According to r2SCAN meta-GGA, GaAlAs2 (R-3m) (remark: without LO-TO splitting) has an ω_max(Γ) of 234 cm^-1.